Calculated properties

Crystal; Space group; Case; Method; Result; observed
trigonal CGe₃; P3̄m1, trigonal; -; PET-OMat-S (machine-learned potential); lowest zone-centre optic mode frequency (negative when imaginary) 46.90 cm⁻¹; -
SnGeSi2O8; Immm; -; mBJ; m_e* 0.36 mₑ; -
monoclinic GeO₄Sn₃; Cm, monoclinic; pressure: 2 GPa; rev-vdW-DF2; mean atomic volume 16 Å^3/atom; -
sulvanite-type Cu₃Se₄Ta; -; ε_[111] = +1.6%, uniaxial; r2SCAN; "lowest zone-centre optic mode frequency (negative when imaginary) 74.74 cm⁻¹; orientationally averaged electronic relative permittivity ε_r,∞ 6.526; orientationally averaged refractive index in the long-wavelength limit 2.555; linear birefringence (e-ray index minus o-ray index) 0.017"; -
tausonite (O₃SrTi); -; ε_[111] = +1.6%, uniaxial; PBEsol0; calculated direct gap E_g,dir 4.277 eV; unstrained O3SrTi (cubic perovskite, Pm-3m): smallest direct gap 3.75 eV
TaRhCo2; P4/mmm; +1.5% biaxial strain in the (100) plane; PET-OMat-S (machine-learned potential); "strain energy 5.860 meV atom⁻¹; half-trace of the in-plane stress tensor (compression negative) 4.635 GPa"; -
ZnSiO3; C2/m; +1% uniaxial strain along [010]; PBE0@PBE; calculated band gap E_g 5.3 eV; -
corundum-type Ga₂O₃; -; -; HSE06@PBE; calculated band gap E_g 4.4 eV; band gap 5.1 eV (α, corundum)